## TaNbAsP [Pc]
r²SCAN results
remark: without LO-TO splitting
ω_max(Γ): 376 1/cm

## TiNiPt5 [P4/mmm]
r²SCAN results
remark: without LO-TO splitting
ω_max(Γ): 267 1/cm

## SrPb4Se5 [Immm]
r²SCAN results
remark: without LO-TO splitting
ω_max(Γ): 156 1/cm

## CdIn2Se4 (cadmium indium selenide) [I4/m]
PBEsol+D3(BJ) results
remark: without LO-TO splitting
ω_max(Γ): 248 1/cm